Simulation summary

## NiPdGe2(010) surface (space group Pmc21, No. 26), 6.0 Å thick
DFT (PBEsol) results
surface energy per unit area: 1.67 J/m2